When the (010) face of orthorhombic BaMg2Ti2O7 (space group Imm2) (terminated by TiO2 over O, from the bulk band edges) is calculated with DFT-HSE06, the valence band maximum below the vacuum level is 6.5 eV.
We ran DD-RSH-CAM on a H interstitial defect (H(i)) in CuPt-ordered GaAlAs2 (space group R3m) and found that its charge-state transition level (-/+) referenced to the VBM is 0.97 eV and its charge-state transition level (-/+) under the CBM is 0.96 eV.